First-principles data

crystal  space group  case  method  remark  result
rhombohedral KNaLi$_{2}$Cl$_{2}$I$_{2}$  R3m  superlattice period 1 + 1  PET-MAD-S 1.6+D3(BJ) (machine-learned potential)  -  elastic constant C$_{11}$ 19.70 GPa; elastic constant C$_{12}$ 32.38 GPa; elastic constant C$_{13}$ 16.86 GPa; elastic constant C$_{33}$ 43.59 GPa; elastic constant C$_{44}$ 6.91 GPa
hexagonal LaYBr$_{6}$  P$\bar{6}$  -  MACE-MPA-0 (machine-learned potential)  doubtful: it relaxed to a cell whose proportions differ from the given one's by over 8%  elastic constant C$_{11}$ -15.62 GPa; elastic constant C$_{12}$ 25.78 GPa; elastic constant C$_{13}$ 16.96 GPa; elastic constant C$_{33}$ 65.96 GPa; elastic constant C$_{44}$ 18.39 GPa; largest normal-mode wavenumber at the simulation cell's Brillouin-zone center 166.9 cm^-1